At the a calculation of effective masses (r2SCAN on HSE06's structure, without spin-orbit coupling) level, LaCd2SbO6 (R3, no. 146) shows a hole effective mass in the lightest direction of 4.14 m_e, a maximum eigenvalue of the hole effective-mass tensor of 4.21 m_e, an energy separation to the next band at the valence band maximum of 0.15 eV, a minimum energy separation to the next conduction band for states near the CBM of 2.79 eV and a minimum energy spacing between the highest and second-highest valence bands near the band edge of 0.00 eV.